DFT results

According to PBEsol, a neutral silicon monovacancy in chalcopyrite MgSiN2 (32-atom cell, from the pure elements) has a ΔEf of 11.84 eV. According to r2SCAN, orthorhombic CoP has an a-axis length of 5.023 Å, a b-axis length of 3.249 Å, a unit-cell edge length c of 5.506 Å, a density of 6.646 g/cm^3, an average nearest-neighbor distance of 2.178 Å and a shortest interatomic distance of 2.178 Å. In experiments on it, a = 5.6 Å (oP8, on the paper's own axes) and the density is 6.24 g/cm³ (MnP type). At the MACE-MPA-0 (machine-learned potential) level, the (001) surface of Cu2MnSn [Cmcm] (8.6 Å film) shows a γ_surf of 0.94 J/m2. According to PET-OMat-S (machine-learned potential), HfZrC2 [R-3m] has a ΔHf of -0.96 eV per atom.